* KIrO₂ (space group #164): PBEsol bulk modulus 119 GPa